Calculated properties

Ruddlesden-Popper Sr2MnO4, neutral oxygen-site vacancy (VO) (next to 1 Mn), 28-atom cell | WC (remark: doubtful: the moment doesn't fit the electron count, so bands are partly filled on this k-mesh) | cell spin magnetic moment: 0.667 Bohr magnetons | highest spin magnetic moment among all atomic sites: 3.350 Bohr magnetons
indium gallium aluminum oxide (InGaAl2O6) in R3, no. 146, zinc substitutional on aluminum (ZnAl) (site 2 of 2), 1 in 8 | PBE+D3(BJ) | cell spin magnetic moment: 1 Bohr magnetons | highest spin magnetic moment among all atomic sites: 0.147 Bohr magnetons
ZnCdGeSiO6 in R3, no. 146, copper substitutional on cadmium (CuCd), 1 in 4 | DFT-r2SCAN | cell spin magnetic moment: 0.999 Bohr magnetons | highest spin magnetic moment among all atomic sites: 0.655 Bohr magnetons
ordered Ge0.5Si2.5N4 in I-4, no. 82, carbon substitutional on nitrogen (CN) (next to 1 Ge and 2 Si), 1 in 16 | LAK | cell spin magnetic moment: 1 Bohr magnetons | highest spin magnetic moment among all atomic sites: 0.405 Bohr magnetons